1. RbPdAuCl₄ (P2₁/c, monoclinic): r2SCAN meta-GGA volume per atom 28.3 Å³/atom
2. YFeB (P4/nmm, tetragonal): r²SCAN+rVV10 volume per atom 15.7 Å³/atom